Calculated properties

1. single Si atom adsorbed on the (103) surface (Mo/Si termination) of C11b-structured MoSi$_{2}$, ideal cut: r2SCAN (remark: not checked against measurements; may include the magnetism of the slab's underside; this ideal face wouldn't be stable in equilibrium) hop-rate prefactor along [010] (Vineyard, harmonic approximation) 1.2 THz, modulus of the imaginary normal-mode frequency at the saddle-point configuration, jump along [010] 1.5 THz